Ga₃AlP₃Sb (space group P3m1, no. 156), same cell size and shape as Ga₃AlAs₃Sb by DFT (PBEsol) => elastic constant C44 31.92 GPa, Poisson's ratio (Hill average) 0.195, longitudinal speed of sound in a polycrystal 4.934 km/s, transverse speed of sound in a polycrystal 3.039 km/s, elastic Debye temperature 344.6 K